Simulation summary

Calculations on Ir_i in hexagonal GaN (charge +2, spin 1/2, about Cs symmetry, nucleus: Ga with 4 N at 1.95 to 1.97 Å, 3.64 Å from the atom with the most spin) with HSE06 hybrid DFT (remark: this charge is never the stable one; the isotropic part lacks core polarization) yield an isotropic ⁶⁹Ga hyperfine coupling a of 7.49 MHz and an axial ⁶⁹Ga hyperfine coupling b (A∥ = a + 2b) of 0.44 MHz.